Computed values

Formula & Symmetry & Method & E_f [eV per atom] \\
\hline
PaRu3C & Pm-3m & r²SCAN & -0.33 \\
FeBrCl & #25 & r²SCAN+rVV10 & -0.86 \\